AlCl₃ on the hydroxylated (111) surface of cubic bixbyite Y₂O₃, 3.1 bridging OH nm⁻², 0.52 intact molecules per nm² by r2SCAN+rVV10 -> net atoms-in-molecules (Bader) charge on the adsorbate -0.03 e, VL shift upon adsorption 0.80 eV